{"formula": "Mo1 Rh1 Ti1 Zr1", "sg": "P4mm, no. 99", "xc": "r²SCAN", "magnitude of e²qQ/h at the Ti site [MHz]": 1.19, "position of the highest-frequency peak in the titanium NQR spectrum [MHz]": 0.256, "molybdenum electric field gradient (Vzz) [×10²¹ V/m²]": 8.89, "ηQ(Mo)": 0.00, "magnitude of e²qQ/h at the Mo site [MHz]": 4.73, "position of the highest-frequency peak in the molybdenum NQR spectrum [MHz]": 1.42}
{"formula": "Pt1 Rh1 Te2", "sg": "R3m, no. 160", "xc": "r2SCAN+rVV10", "platinum 5d occupation number per atom": 8.9, "occupied Pt 5d band centre relative to EF [eV]": -3.41, "rhodium 4d occupation number per atom": 8.4, "occupied Rh 4d band centre relative to EF [eV]": -2.21, "tellurium 5s occupation number per atom": 1.8, "occupied Te 5s band centre relative to EF [eV]": -11.75}
{"formula": "Al4 Ir2 Y1", "sg": "Pnma, no. 62", "xc": "r²SCAN", "density of electronic states at εF [per eV per atom]": 0.50}
{"formula": "Cu1 Fe2 Zn1", "sg": "Cmm2, no. 35", "xc": "r²SCAN", "copper electric field gradient (Vzz) [×10²¹ V/m²]": -0.85, "ηQ(Cu)": 0.64, "magnitude of e²qQ/h at the Cu site [MHz]": 4.52, "position of the highest-frequency peak in the copper NQR spectrum [MHz]": 2.41, "zinc electric field gradient (Vzz) [×10²¹ V/m²]": -2.55, "ηQ(Zn)": 0.86}
{"formula": "Si1 Ta1 V1", "sg": "Pnma, no. 62", "xc": "r²SCAN", "remark": "metallic, and in good metals electrons carry most of the heat", "electronic contribution to the thermal conductivity at 300 K (Wiedemann–Franz law) [W/m·K]": 29, "bulk-to-shear modulus ratio": 1.69, "P-wave velocity VP [km s⁻¹]": 6.31, "transverse elastic wave velocity vt [km s⁻¹]": 3.63, "Debye sound velocity vD [km s⁻¹]": 4.03, "Debye characteristic temperature [K]": 492, "minimal lattice thermal conductivity (k_min) [W/m·K]": 1.3}
{"formula": "As1 Mg1 Pd1 Pt4", "sg": "P4/mmm, no. 123", "xc": "r²SCAN", "unscreened Drude plasma energy [eV]": 4.56, "minimum Drude plasma frequency over polarization directions [eV]": 4.43, "energy of the lowest-lying plasmon [eV]": 18.36, "solar absorptance of an opaque sample [%]": 37, "luminous transmittance of a 10 nm thick film [%]": 13, "energy width ΔE of the hyperbolic window [eV]": 0.00}
{"formula": "Mn3Sb4(N2H4)2(OH)2S8", "sg": "P-1", "xc": "r2SCAN+rVV10", "me* [m0]": 0.83}
{"formula": "Ag1 Cu1 Ga1 Zn1", "sg": "P4mm, no. 99", "xc": "r²SCAN", "real permittivity ε′ at 633 nm": -22, "imaginary part of the relative permittivity at 633 nm": 25}
{"formula": "nickel indium sulfide", "sg": "Imma, no. 74", "xc": "r²SCAN", "computed V(∂Eg^dir/∂V) [eV]": -4.67, "slope of ln(magnetic moment) vs. ln(volume)": 0.16, "bulk modulus [GPa]": 81.6}
{"formula": "Al2 Mg1 Sc1", "sg": "Cmcm, no. 63", "xc": "r²SCAN", "scandium 3d density of states at the Fermi energy per eV per scandium atom": 0.61, "aluminum 3p density of states at the Fermi energy per eV per aluminum atom": 0.22}
{"formula": "Cs4 Se6 Si1 Sn1", "sg": "Cm, no. 8", "xc": "r2SCAN+rVV10", "E(VB) − E(VB−1) [eV]": 0.01}
{"formula": "Au4 Si4 Sr3", "sg": "Immm, no. 71", "xc": "r²SCAN", "shear modulus [GPa]": 35.8, "tensile modulus [GPa]": 93.4, "ν": 0.30, "crystallographic density Dx [g/cm^3]": 7.89, "bulk modulus [GPa]": 76.7, "elastic anisotropy index Aᵁ": 0.22}
{"formula": "Al1 N1 Sc2", "sg": "C2/c, no. 15", "xc": "r²SCAN", "scandium 3d occupation number per atom": 1.7, "occupied Sc 3d band centre relative to EF [eV]": -2.36, "aluminum 3p occupation number per atom": 2.5, "occupied Al 3p band centre relative to EF [eV]": -2.28, "nitrogen 2p occupation number per atom": 4.2, "occupied N 2p band centre relative to EF [eV]": -4.07}
{"formula": "Ga1 Nb5 Ru6", "sg": "C2/m, no. 12", "xc": "r²SCAN", "niobium 4d density of states at the Fermi energy per eV per niobium atom": 0.84, "ruthenium 4d density of states at the Fermi energy per eV per ruthenium atom": 0.57, "gallium 4s density of states at the Fermi energy per eV per gallium atom": 0.035, "gallium 4p density of states at the Fermi energy per eV per gallium atom": 0.22}
{"formula": "Al2 Cu1 Li3 O6", "sg": "C2/m, no. 12", "xc": "r²SCAN", "energy separation to the next valence band of the same spin [eV]": 0.00}
{"formula": "N5 U4 Yb1", "sg": "R-3m, no. 166", "xc": "r²SCAN", "magnetisation μ0M [T]": 0.031, "spin polarization of the density of states at the Fermi level [%]": -45}